Calculated properties

DFT-PBEsol gives a neutral At antisite on the Te site in At6Rb2Te (I4/m) (36 atoms per supercell) (remark: doubtful: the moment doesn't fit the electron count, so bands are partly filled on this k-mesh) a total spin magnetic moment of the cell of 0.501 μ_B and a max. atomic spin moment ms of 0.132 μ_B. DFT (LDA) gives As substituting for Se (site 2 of 2) in Pb3SSeTe (P3m1) (1 in 6) (remark: doubtful) a total spin magnetic moment of the cell of 0.458 μ_B and a max. atomic spin moment ms of 0.059 μ_B. MS0 predicts that Sc replacing Sr in H4N2Sr (Fddd) (1 of 4 replaced) (remark: doubtful) has a total spin magnetic moment of the cell of 0.333 μ_B and a max. atomic spin moment ms of 0.011 μ_B. DFT-r2SCAN gives Au substituting for In in delafossite AgInO2 (R-3m) (1 in 7) a total spin magnetic moment of the cell of 2 μ_B and a max. atomic spin moment ms of 0.842 μ_B. MS0 predicts that W replacing Ta (site 2 of 2) in LaLuO8Ta2 (P2) (1 of 4 replaced) has a total spin magnetic moment of the cell of 1 μ_B and a max. atomic spin moment ms of 0.683 μ_B. DFT-r2SCAN predicts that Fe replacing Al (site 2 of 3) in ordered In0.625Al0.375As (Cm) (1 of 6 replaced) has a total spin magnetic moment of the cell of 5 μ_B and a max. atomic spin moment ms of 3.659 μ_B. r2SCAN+rVV10 gives a neutral Li interstitial defect in cotunnite-type F2Mn (Pnma) (24 atoms per supercell) (remark: not the ground state) a total spin magnetic moment of the cell of 39.03 μ_B and a max. atomic spin moment ms of 4.493 μ_B. r2SCAN+D3(BJ) gives Cl replacing O (site 4 of 4) in Cs2O13V5 (I4mm) (1 of 26 replaced) a total spin magnetic moment of the cell of 3 μ_B and a max. atomic spin moment ms of 0.750 μ_B. DFT-r2SCAN predicts that a neutral Mo antisite on the Nb site (site 2 of 2) in MoNb2S8Zr (P3m1) (36 atoms per supercell) (remark: doubtful) has a total spin magnetic moment of the cell of 3.025 μ_B. DFT-PBEsol gives Zn substituting for Li in LiLuC2O6 (R-3) (1 in 4) (remark: doubtful) a total spin magnetic moment of the cell of 0.334 μ_B and a max. atomic spin moment ms of 0.012 μ_B. DFT-r2SCAN gives Pt replacing Ni (next to 4 Ir and 8 Ni) in CuIrNi6 (P4/mmm) (1 of 24 replaced) (remark: doubtful) a total spin magnetic moment of the cell of 19.04 μ_B. mBEEF predicts that Hg replacing In in Cs2I4InRb (P2/m) (1 of 4 replaced) has a total spin magnetic moment of the cell of 1.006 μ_B and a max. atomic spin moment ms of 0.351 μ_B. mBEEF gives Co replacing Ag in Ag2CdS3SeSn (Cm) (1 of 8 replaced) (remark: doubtful: the moment doesn't fit the electron count, so bands are partly filled on this k-mesh) a total spin magnetic moment of the cell of 2.167 μ_B and a max. atomic spin moment ms of 1.989 μ_B. mBEEF predicts that Sb substituting for P in LiNiPO4 (Cmcm) (1 in 6) has a total spin magnetic moment of the cell of 12 μ_B and a max. atomic spin moment ms of 1.721 μ_B. DFT-r2SCAN gives Si replacing O in wurtzite BeO (1 of 24 replaced) a total spin magnetic moment of the cell of 1.999 μ_B and a max. atomic spin moment ms of 0.535 μ_B. DFT-r2SCAN gives Sr replacing Rb in F6InLiRb2 (Fm-3m) (1 of 8 replaced) (remark: doubtful) a total spin magnetic moment of the cell of 0.407 μ_B. DFT-r2SCAN predicts that a neutral vacant Fe site in Fe2NiPt (I4/mmm) (32 atoms per supercell) (remark: doubtful) has a total spin magnetic moment of the cell of 54.85 μ_B. MS-B86bl predicts that Au replacing Al in 3C-AlN (1 of 16 replaced) has a total spin magnetic moment of the cell of 2 μ_B and a max. atomic spin moment ms of 0.463 μ_B. DFT-r2SCAN gives vanadium replacing Al in rhombohedral AlBiO3 (R3c) (with 25% vanadium) a total spin magnetic moment of the cell of 2 μ_B and a max. atomic spin moment ms of 1.626 μ_B. DFT-PBEsol predicts that a neutral vacant Ga site in CsGaS3 (P2_1/c) (40 atoms per supercell) has a total spin magnetic moment of the cell of 1 μ_B and a max. atomic spin moment ms of 0.277 μ_B. DFT-r2SCAN predicts that Nb replacing Mo in CsMo2O8V (P-3) (1 of 6 replaced) has a total spin magnetic moment of the cell of 5 μ_B. DFT-r2SCAN gives Hf replacing Ti (site 2 of 3) in Co6ScTi5 (C2/m) (1 of 10 replaced) (remark: doubtful: two programs disagree under PBEsol) a total spin magnetic moment of the cell of 9.263 μ_B. r2SCAN+rVV10 predicts that a neutral vacant Bi site (site 3 of 3) in Bi3Fe4LaO12 (Pm) (40 atoms per supercell) has a total spin magnetic moment of the cell of 37 μ_B and a max. atomic spin moment ms of 3.829 μ_B. HSEsol gives In substituting for Hf in a sheet of HfSHBr (1 in 9) (remark: doubtful) a total spin magnetic moment of the cell of 1 μ_B.